{"compound": "Ba2TaSnO6", "space_group": "Fm-3m", "method": "r2SCAN meta-GGA", "remark": "without LO-TO splitting", "highest zone-center phonon [cm-1]": 760}
{"compound": "Sc2PdCu", "space_group": "P4/mmm", "method": "rMS-RPBEl", "formation energy [eV/atom]": -0.61}
{"compound": "cubic Cs2NaAlF6", "space_group": "Fm-3m", "method": "HSE06 hybrid DFT", "lattice constant a [Å]": 8.670, "density [g/cm³]": 4.380, "mean distance to the nearest neighbour [Å]": 2.152, "shortest distance from Al to its first shell of neighbours [Å]": 1.837, "longest distance from Al to its first shell of neighbours [Å]": 1.837, "measured": "a = 8.628 Å (cubic elpasolite, high-pressure form)"}
{"compound": "Mg2HgZn5Te8", "space_group": "P3m1", "method": "PET-OMat-S+D3(BJ) (machine-learned potential)", "bulk modulus [GPa]": 43}